Simulation summary

crystal, space group, case, method, remark, result
HfNbS6Zr, "Cm, #8", "P atom occupying a S lattice site (P_S) (next to 1 Nb and 2 Zr), 16.7% P", PBE+D3(BJ), -, density of states within about 0.4 eV of the Fermi energy 0.181 states/eV per atom
ZrNb3N4, Pm-3m, -, PBE, -, density of states within about 0.4 eV of the Fermi energy 0.483 states/eV per atom
damiaoite (In2Pt), -, "neutral In vacancy defect (Vac_In), 24-atom cell", PBEsol, -, density of states within about 0.4 eV of the Fermi energy 0.386 states/eV per atom
Mo3N4W, "P-3m1, #164", "neutral Mo vacancy defect (Vac_Mo) (site 2 of 2), 32-atom cell", PBE, -, density of states within about 0.4 eV of the Fermi energy 0.383 states/eV per atom
HfZrNb2O8, I-42m, "neutral Hf-on-Nb antisite, 24-atom cell", PBEsol, doubtful, density of states within about 0.4 eV of the Fermi energy 0.422 states/eV per atom
Co2CuNi, "Pmm2, #25", -, PBEsol, -, density of states within about 0.4 eV of the Fermi energy 1.090 states/eV per atom; spin polarisation of the electronic states near the Fermi level -69.74 %; maximum local spin moment 1.740 μ_B; shear modulus (VRH average) 86.46 GPa; aggregate Young's modulus Y (VRH) 228.7 GPa; isotropic Poisson ratio (VRH) 0.323
GeMnPd, "P-62m, #189", -, r2SCAN, -, density of states within about 0.4 eV of the Fermi energy 0.322 states/eV per atom; spin polarisation of the electronic states near the Fermi level -16.60 %; maximum local spin moment 3.738 μ_B
Ir3Li, "Imm2, #44", -, LDA, -, density of states within about 0.4 eV of the Fermi energy 0.691 states/eV per atom
cubic CoSe2, Pa-3, -, r2SCAN, -, density of states within about 0.4 eV of the Fermi energy 0.319 states/eV per atom; spin polarisation of the electronic states near the Fermi level 80.50 %; maximum local spin moment 1.037 μ_B
Ga3Al3N5P, P3m1, "C substituting for N (site 3 of 5), 1 in 15", r2SCAN, -, density of states within about 0.4 eV of the Fermi energy 0.041 states/eV per atom
PtCuNi, F-43m, "neutral Pt vacancy, 24-atom cell", rSCAN, doubtful, density of states within about 0.4 eV of the Fermi energy 1.004 states/eV per atom; spin polarisation of the electronic states near the Fermi level -58.57 %
Al2Ni, P-3m1, -, LDA, -, density of states within about 0.4 eV of the Fermi energy 0.440 states/eV per atom
Co2MnNi, "Pmm2, #25", "neutral Co vacancy defect (Vac_Co) (next to 6 Co, 4 Mn and 2 Ni), 32-atom cell", r2SCAN, -, density of states within about 0.4 eV of the Fermi energy 0.794 states/eV per atom; spin polarisation of the electronic states near the Fermi level -58.22 %; net spin magnetization integrated over the cell 60.59 μ_B; maximum local spin moment 3.451 μ_B
MoS6TaW, "P3m1, #156", -, r2SCAN+D3(BJ)-ATM, -, density of states within about 0.4 eV of the Fermi energy 0.230 states/eV per atom
Ir3RuRh6Ni2Al12, Fmm2, -, optB86b-vdW, -, density of states within about 0.4 eV of the Fermi energy 0.335 states/eV per atom
CGeHfW, "R3m, #160", -, LDA, -, density of states within about 0.4 eV of the Fermi energy 0.369 states/eV per atom
RuSiW, "P31m, #157", "neutral antisite W on the Si sublattice (W_Si) (3-fold site), 27-atom cell", r2SCAN, "doubtful: the average over energy may be far from the value at the Fermi level itself, and can even change the other way", density of states within about 0.4 eV of the Fermi energy 0.717 states/eV per atom
AgMg, "R-3m, #166", -, PBEsol, -, density of states within about 0.4 eV of the Fermi energy 0.296 states/eV per atom
CoFe3Ni8, "Pmmm, #47", "Au atom occupying a Ni lattice site (Au_Ni) (site 2 of 5), 12.5% Au", PW91, -, density of states within about 0.4 eV of the Fermi energy 0.913 states/eV per atom; spin polarisation of the electronic states near the Fermi level -60.44 %; net spin magnetization integrated over the cell 14.75 μ_B; maximum local spin moment 2.932 μ_B
AgAlCd2Te4, "Pmm2, #25", "I atom occupying a Te lattice site (I_Te) (next to 1 Ag, 1 Al and 2 Cd), 1 in 16", r2SCAN+D3(BJ)-ATM, -, density of states within about 0.4 eV of the Fermi energy 0.084 states/eV per atom
PSY2, "P4/mmm, #123", -, PBE, doubtful, density of states within about 0.4 eV of the Fermi energy 0.308 states/eV per atom; energy relative to the composition-weighted average of YS and YP in their Fm-3m forms -59.77 meV per atom
AlI3P3Pt4Tl, "P3m1, #156", -, PW91, -, density of states within about 0.4 eV of the Fermi energy 0.433 states/eV per atom
Hf3Mo2N6Zr, "R3, #146", -, r2SCAN+SOC, -, density of states within about 0.4 eV of the Fermi energy 0.434 states/eV per atom
rocksalt scandium nitride, "Fm-3m, #225", "neutral N vacancy defect (Vac_N), 32-atom cell", LDA, -, density of states within about 0.4 eV of the Fermi energy 0.153 states/eV per atom